{"compound": "H2Se adsorbed on bare anatase TiO2(101)", "system": "coverage 0.86 per nm², intact", "method": "r2SCAN+rVV10", "shortest Se_ads–Ti_surf bond distance [Å]": 2.90, "largest-magnitude change in Se-H bond length on adsorption (signed) [Å]": 0.010}